{"compound": "monoclinic Mg2Cd3SeTe4", "space_group": "Cm", "system": "[010] axis strained uniaxially by +3%", "method": "GGA-PBE", "calculated bandgap [eV]": 1.14}
{"compound": "In3AlO6", "space_group": "R3", "method": "HSE06@PBE", "calculated bandgap [eV]": 3.33}